According to r2SCAN+rVV10, BaZnAs in C2/m, No. 12 has a plasma frequency of 0.46 eV, a rms Fermi velocity of 2.18 ×10⁵ m/s, a resistivity times mean free path of 550 ×10⁻¹⁶ Ω m², a lowest plasma frequency of 0.30 eV, a highest plasma frequency of 0.58 eV and a resistivity times mean free path along best axis of 377 ×10⁻¹⁶ Ω m².

At the r2SCAN+U level, Mg14NiCrO16 in Pmmm, No. 47 shows a distance to the next valence band of its spin of 1.85 eV.

At the r2SCAN level, CsRb2KV2O7 in C2/m, No. 12 shows an electron density of states mass of 4.3 m_e, an effective density of conduction states at 300 K of 2.3e+20 per cm³, a distance to the next conduction band of 0.00 eV, a hole mass of 8.5 m_e, a hole density of states mass of 6.1 m_e and an effective density of valence states at 300 K of 3.8e+20 per cm³.

At the r2SCAN level, LiCrHfSe4 in P2/m, No. 10 shows an electron density of states mass of 1.8 m_e, an effective density of conduction states at 300 K of 5.9e+19 per cm³, a distance to the next conduction band of its spin of 0.04 eV, a hole mass of 0.50 m_e, a hole density of states mass of 0.96 m_e and an effective density of valence states at 300 K of 2.4e+19 per cm³.

According to r2SCAN+U+rVV10, MnNpCl5 in C2/c, No. 15 has a magnetisation of 0.054 T.

According to r2SCAN+rVV10, LaCeSbBr2 in P3m1 has a magnetisation of 0.083 T and a spin polarisation at Fermi level of 39 %.

According to r2SCAN+U, Cd2CoNpO6 in P21/c has an energy above hull of 7 meV/atom, a density of 8.31 g/cm³ and a formation energy with spin-orbit coupling of -2.091 eV/atom.

At the r2SCAN level, Tl2TcCl2F4 in C2/m shows a Curie Weiss temperature of -9.4 K.

According to r2SCAN+rVV10, K3PrTm2Te6 in C2/m, No. 12 has an electrons per atom (filled shells, Te 5p) of 4.8 and a band centre from the valence band top (filled shells, Te 5p) of -1.71 eV.

According to r2SCAN, La2Cu4AlSn3 in P-4m2, No. 115 has a field gradient Vzz (La) of 5.34 ×10²¹ V/m², a field gradient's asymmetry (La) of 0.58, a quadrupole coupling size (La) of 26.6 MHz, a highest NQR line (La) of 5.50 MHz, a field gradient Vzz (Al) of -2.53 ×10²¹ V/m² and a field gradient's asymmetry (Al) of 0.00.

According to r2SCAN+U, BaCoNbO5 in C2/c, No. 15 has a mean Bader charge (Ba) of 1.62 e, a mean Bader charge (Co) of 1.65 e, a mean Bader charge (Nb) of 2.89 e and a mean Bader charge (O) of -1.23 e.

At the r2SCAN level, V2Rh9Cu in P4/mmm, No. 123 shows a nearest neighbours (V–Rh) of 2.59 Å, a nearest neighbours (Rh–Rh) of 2.65 Å and a nearest neighbours (Rh–Cu) of 2.67 Å.

According to r2SCAN, Li7Mg in Fm-3m, No. 225 has an interband ε2 (3 eV) of 2.3 and an interband ε2 (5 eV) of 0.79.

According to r2SCAN, SrZrSi2O7 in P2_1/c, No. 14 has an electrons per atom (filled shells, Zr 4d) of 1.7, a band centre from the valence band top (filled shells, Zr 4d) of -3.19 eV, an electrons per atom (filled shells, Si 3p) of 0.9, a band centre from the valence band top (filled shells, Si 3p) of -3.89 eV, an electrons per atom (filled shells, O 2p) of 5.1 and a band centre from the valence band top (filled shells, O 2p) of -2.26 eV.

At the r2SCAN+rVV10 level, RbAgPuBr6 in P-31c shows a mean electron mass of 23.00 m_e.

At the r2SCAN level, Li5AlS4 in P2_1/m, No. 11 shows a mean Bader charge (Li) of 0.89 e, a mean Bader charge (Al) of 2.35 e and a mean Bader charge (S) of -1.70 e.

According to r2SCAN+rVV10, SnBiAsS in Pmm2, No. 25 has an interband ε2 (0.5 eV) of 30, an interband ε2 (0.75 eV) of 32, an interband ε2 (1 eV) of 51, an interband ε2 (1.25 eV) of 44, an interband ε2 (1.5 eV) of 32 and an interband ε2 (2 eV) of 37.

At the r2SCAN level, Y4PtZn in F-43m, No. 216 shows an interband ε2 (0.5 eV) of 62, an interband ε2 (0.75 eV) of 38, an interband ε2 (1 eV) of 29, an interband ε2 (1.25 eV) of 26, an interband ε2 (1.5 eV) of 22 and an interband ε2 (2 eV) of 21.

According to r2SCAN, Ca6Mg7 in R-3m, No. 166 has an interband ε2 (0.5 eV) of 100, an interband ε2 (0.75 eV) of 35, an interband ε2 (1 eV) of 20, an interband ε2 (1.25 eV) of 13, an interband ε2 (1.5 eV) of 8.5 and an interband ε2 (2 eV) of 3.8.

According to r2SCAN, Ir-193 Mossbauer data on Y2RuIrGe2 in Pmc2_1, No. 26 has an isomer shift against Ir metal (Ir) of 0.00 mm/s.

According to r2SCAN+rVV10, C14H12N2O4 in P-1, No. 2 has a mean Bader charge (C) of 0.38 e, a mean Bader charge (H) of 0.19 e, a mean Bader charge (O) of -1.24 e and a mean Bader charge (N) of -1.34 e.

At the HSE06 level, Sb2S in P-3m1, No. 164 shows a calculated band gap of 0.00 eV.

According to r2SCAN, Zr3Ru2 in P4/mmm, No. 123 has a nearest neighbours (Zr–Ru) of 2.82 Å and a nearest neighbours (Zr–Zr) of 3.14 Å.

At the HSE06 level, MgFeAlO4 in Imma, No. 74 shows a sizes of the largest moments within atomic spheres (Fe) of 3.85 μB and a sizes of the largest moments within atomic spheres (O) of 0.16 μB.